NbSn₂Se₆ (space group #12), under 1.5 GPa pressure
functional: r2SCAN+D3(BJ)
largest Nb–ligand distance in the first coordination shell: 2.614 angstrom
relative change in volume ΔV/V_0: -4.302 %

Nb₃VO₁₀ (space group #1), -1.6% (001) biaxial strain
functional: DFT (r2SCAN)
largest Nb–ligand distance in the first coordination shell: 2.276 angstrom
strain component in the direction normal to (001): 0.975 %

NbAs₂ (space group #12), +1.2% (001) biaxial strain
functional: DFT (r2SCAN)
largest Nb–ligand distance in the first coordination shell: 3.456 angstrom
strain component in the direction normal to (001): -0.683 %

NbW₃S₄Se₄ (space group #44)
functional: r2SCAN+D3(BJ)
largest Nb–ligand distance in the first coordination shell: 2.563 angstrom

Ta2NbSbO10 (space group Pm), +1.5% biaxial strain in the (010) plane
functional: DFT (PBEsol)
largest Nb–ligand distance in the first coordination shell: 2.077 angstrom
strain component in the direction normal to (010): 0.393 %

NbNiSi₃ (space group #65), uniaxial strain ∥ [001]: -1.6%
functional: DFT (r2SCAN)
largest Nb–ligand distance in the first coordination shell: 3.371 angstrom
average transverse strain: 0.420 %

Li₄Nb₄SO₇ (space group #8), +0.75% (001) biaxial strain
functional: DFT (r2SCAN)
largest Nb–ligand distance in the first coordination shell: 2.430 angstrom
strain component in the direction normal to (001): -0.273 %

Hf3Nb3Pt2 (space group Pmm2)
functional: DFT (r2SCAN)
largest Nb–ligand distance in the first coordination shell: 3.242 angstrom

Nb₁₂InAl₃ (space group #47), uniaxial strain ∥ [010]: +1.5%
functional: DFT (r2SCAN)
largest Nb–ligand distance in the first coordination shell: 3.258 angstrom
average transverse strain: -0.426 %

TaNb₅P₆ (space group #38), -2% (100) biaxial strain
functional: DFT (r2SCAN)
largest Nb–ligand distance in the first coordination shell: 2.530 angstrom
strain component in the direction normal to (100): 1.438 %

Mo₂TaNbAs₆ (space group #8), under 6 GPa pressure
functional: DFT (r2SCAN)
largest Nb–ligand distance in the first coordination shell: 2.631 angstrom
relative change in volume ΔV/V_0: -5.312 %

double perovskite Ca₂LaNbO₆, uniaxial strain ∥ [001]: -0.5%
functional: DFT (r2SCAN)
largest Nb–ligand distance in the first coordination shell: 2.027 angstrom
average transverse strain: 0.159 %

Zr₃Nb₃Ir₂ (space group #25)
functional: DFT (r2SCAN)
largest Nb–ligand distance in the first coordination shell: 3.231 angstrom

TaNb₁₁ (space group #71), -1% (010) biaxial strain
functional: DFT (r2SCAN)
largest Nb–ligand distance in the first coordination shell: 2.910 angstrom
strain component in the direction normal to (010): 1.299 %

Nb3SnC (space group Cmcm)
functional: DFT (r2SCAN)
largest Nb–ligand distance in the first coordination shell: 2.197 angstrom

monoclinic AlNbO₄, uniaxial strain ∥ [010]: +1.5%
functional: hybrid DFT (HSE06)
largest Nb–ligand distance in the first coordination shell: 2.297 angstrom
average transverse strain: -0.379 %